We ran DFT-r2SCAN on trigonal Ge4SiC (space group P3m1) (-1% biaxial strain in the (0001) plane) and found that its lattice strain Δd/d0 of the (0001) planes is 0.364 %.
When rhombohedral La2VNiO6 (space group R-3) (-1% biaxial strain in the (0001) plane) is calculated with DFT-r2SCAN (remark: not the ground state), the lattice strain Δd/d0 of the (0001) planes is 0.860 %.
We ran DFT-r2SCAN on trigonal Ni2Ag2In5Bi (space group P3m1) (+3% biaxial strain in the (0001) plane) and found that its lattice strain Δd/d0 of the (0001) planes is -3.741 %.
When hexagonal Ti2InN (space group P6_3/mmc) (-1.5% biaxial strain in the (0001) plane) is calculated with DFT-r2SCAN, the lattice strain Δd/d0 of the (0001) planes is 1.125 %.
We ran DFT-HSE06 on trigonal Bi2S3 (space group P31c) (-1.6% biaxial strain in the (0001) plane) and found that its lattice strain Δd/d0 of the (0001) planes is 0.278 %.
We ran DFT-r2SCAN on trigonal Li14P2N6O3 (space group P-3) (+1.2% biaxial strain in the (0001) plane) and found that its lattice strain Δd/d0 of the (0001) planes is -0.684 %.
When Mo2Si (space group P-31m) (+1.5% biaxial strain in the (0001) plane) is calculated with DFT-r2SCAN, the lattice strain Δd/d0 of the (0001) planes is -1.748 %.
When rosiaite (PbSb2O6) (-1.5% biaxial strain in the (0001) plane) is calculated with DFT-r2SCAN, the lattice strain Δd/d0 of the (0001) planes is 1.772 %.
When rhombohedral Sn5S2SeTe2 (space group R-3m) (+0.8% biaxial strain in the (0001) plane) is calculated with DFT-r2SCAN, the lattice strain Δd/d0 of the (0001) planes is -0.800 %.
When SnBiSe3 (space group R-3) (+1.6% biaxial strain in the (0001) plane) is calculated with HSE06+D3, the lattice strain Δd/d0 of the (0001) planes is -1.434 %.
We ran HSE06+D3 on trigonal HfZrTiSe6 (space group P312) (+1% biaxial strain in the (0001) plane) and found that its lattice strain Δd/d0 of the (0001) planes is -0.408 %.
When KAg2PCl6 (space group R3) (+3% biaxial strain in the (0001) plane) is calculated with DFT-HSE06, the lattice strain Δd/d0 of the (0001) planes is -4.036 %.
When trigonal SrNb2O6 (space group P-31m) (-2.4% biaxial strain in the (0001) plane) is calculated with DFT-HSE06, the lattice strain Δd/d0 of the (0001) planes is 2.477 %.
We ran rev-vdW-DF2 on rhombohedral MnTe2 (space group R-3m) (-2.4% biaxial strain in the (0001) plane) and found that its lattice strain Δd/d0 of the (0001) planes is 3.201 %.
When trigonal Ta4V6GeSi (space group P-3m1) (-1% biaxial strain in the (0001) plane) is calculated with DFT-r2SCAN, the lattice strain Δd/d0 of the (0001) planes is 0.789 %.
We ran DFT-r2SCAN on rhombohedral Zr2Ti2Ru3N7 (space group R3m) (-0.5% biaxial strain in the (0001) plane) and found that its lattice strain Δd/d0 of the (0001) planes is 0.590 %.